## Y5Sc5Sn6 in Amm2
r2SCAN results
Y 4d contribution to N(EF) in states per eV per Y atom: 0.58
Sc 3d contribution to N(EF) in states per eV per Sc atom: 0.86
Sn 5s contribution to N(EF) in states per eV per Sn atom: 0.006
Sn 5p contribution to N(EF) in states per eV per Sn atom: 0.062